First-principles data

One impact of a neutral 25 eV H atom on bare Cu(111) surface (incidence: normal, impact parameters: 0.71 Å and 1.90 Å (two first-layer Cu atoms), slab temperature: 0 K, depth origin: topmost host atom, positive downward) was studied in r2SCAN molecular dynamics (remark: the total energy wasn't well conserved; one trajectory, not a mean; leaves out the loss to the electrons, which may be larger), where its kinetic energy of the projectile (at 5.7 fs) equals 25.51 eV, its kinetic energy of the projectile (at 6.6 fs) equals 25.07 eV, its kinetic energy of the projectile (at 12 fs) equals 25.34 eV, its kinetic energy of the projectile (at 16.8 fs) equals 18.55 eV, its kinetic energy of the projectile (at 21.7 fs) equals 18.97 eV and its kinetic energy of the projectile (at 23.5 fs) equals 13.45 eV.
Within r2SCAN molecular dynamics, one impact of a neutral 14.3 eV Xe atom on bare Pt(111) (incident at 45° from the normal, on a line that passes 1.09 Å from Pt at the top and 1.00 Å from Pt at the top, slab at 0 K, depths below the host's highest atom, negative above it) (remark: one trajectory, not a mean) is found to have a kinetic energy of the projectile (at 1.3 fs) of 14.35 eV, a kinetic energy of the projectile (at 16.5 fs) of 14.39 eV, a kinetic energy of the projectile (at 30.6 fs) of 14.41 eV, a kinetic energy of the projectile (at 44.8 fs) of 14.29 eV, a kinetic energy of the projectile (at 59 fs) of 13.84 eV and a kinetic energy of the projectile (at 73.7 fs) of 11.71 eV.
Within r2SCAN molecular dynamics, one impact of a neutral 25 eV H atom on bare monoclinic HfO2(-111) slab (incident along the normal, aimed at a point 0.1 Å from the highest Hf atom, on a line that passes 1.69 Å from O at the top and 0.10 Å from Hf 0.9 Å below the top, slab at 0 K, depths below the host's highest atom, negative above it) (remark: one trajectory, not a mean) is found to have a kinetic energy of the projectile (at 5.7 fs) of 16.93 eV, a kinetic energy of the projectile (at 6.6 fs) of 24.29 eV, a kinetic energy of the projectile (at 7.6 fs) of 24.59 eV, a kinetic energy of the projectile (at 8.5 fs) of 24.51 eV and a kinetic energy of the projectile (at 9.4 fs) of 24.47 eV.
One impact of a neutral 5 eV Ar atom on (0001)-oriented graphite (θ_i = 60° from the normal, impact parameters b_1 = 1.80 Å and b_2 = 0.95 Å (both top-layer C), T_s = 0 K, depth = 0 at the topmost host atom, negative above) was studied in r2SCAN molecular dynamics (remark: the total energy wasn't well conserved; one trajectory, not a mean), where its kinetic energy of the projectile (at 72.8 fs) equals 3.61 eV, its kinetic energy of the projectile (at 88.4 fs) equals 3.61 eV, its kinetic energy of the projectile (at 104 fs) equals 3.74 eV, its kinetic energy of the projectile (at 119.6 fs) equals 3.81 eV, its kinetic energy of the projectile (at 150.7 fs) equals 3.84 eV and its kinetic energy of the projectile (at 166.3 fs) equals 3.85 eV.
Within r2SCAN molecular dynamics, one impact of a neutral 5 eV H atom on a-SiO2 with 1.4 free OH/nm² (normally incident, aimed 0.34 Å from O at depth 0.6 Å and 1.46 Å from Si at depth 1.2 Å, substrate temperature 0 K, depths relative to the highest substrate atom, negative above it) (remark: one trajectory, not a mean; a learned potential made the glass) is found to have a kinetic energy of the projectile (at 12.4 fs) of 3.83 eV, a kinetic energy of the projectile (at 14.7 fs) of 4.04 eV, a kinetic energy of the projectile (at 17 fs) of 4.04 eV and a kinetic energy of the projectile (at 19.3 fs) of 4.03 eV.
One impact of a neutral 25 eV He atom on bare W(100) surface (normal impact, in-plane distance from the aim point 0.70 Å for outermost-layer W and 1.64 Å for W at depth 1.5 Å, sample at 0 K, depths referenced to the topmost host atom, negative outward) was studied in r2SCAN molecular dynamics (remark: one trajectory, not a mean), where its kinetic energy of the projectile (at 0.4 fs) equals 24.98 eV, its kinetic energy of the projectile (at 2.2 fs) equals 24.91 eV, its kinetic energy of the projectile (at 4.1 fs) equals 24.76 eV, its kinetic energy of the projectile (at 6 fs) equals 23.72 eV, its kinetic energy of the projectile (at 8.1 fs) equals 12.17 eV and its kinetic energy of the projectile (at 8.6 fs) equals 9.89 eV.
Within r2SCAN molecular dynamics, one impact of a neutral 25 eV Ar atom on (2×1)-reconstructed silicon (100) surface with one hydrogen atom bonded to each dimer atom (incident along the normal, on a line that passes 0.35 Å from H 1.4 Å above the top and 0.28 Å from Si at the top, slab at 0 K, depths below the host's highest atom, negative above it) (remark: one trajectory, not a mean) is found to have a kinetic energy of the projectile (at 34.7 fs) of 5.42 eV, a kinetic energy of the projectile (at 56.9 fs) of 0.87 eV, a kinetic energy of the projectile (at 116.4 fs) of 0.91 eV, a kinetic energy of the projectile (at 182.6 fs) of 0.34 eV, a kinetic energy of the projectile (at 291.3 fs) of 0.80 eV and a kinetic energy of the projectile (at 353.5 fs) of 0.81 eV.
Within r2SCAN molecular dynamics, one impact of a neutral 15 eV Ar atom on restructured a-Si3N4 with NH2 and NH (incident along the normal, aimed at a point 0.1 Å from the middle of the widest gap between the top atoms, on a line that passes 1.87 Å from H 2.1 Å below the top and 0.54 Å from N 3.1 Å below the top, slab at 0 K, depths below the host's highest atom, negative above it) (remark: the total energy wasn't well conserved; one trajectory, not a mean; a learned potential made the glass) is found to have a kinetic energy of the projectile (at 1.3 fs) of 15.04 eV, a kinetic energy of the projectile (at 8.8 fs) of 15.01 eV, a kinetic energy of the projectile (at 16.3 fs) of 14.43 eV, a kinetic energy of the projectile (at 25.3 fs) of 10.26 eV, a kinetic energy of the projectile (at 29.8 fs) of 6.56 eV and a kinetic energy of the projectile (at 38.8 fs) of 2.30 eV.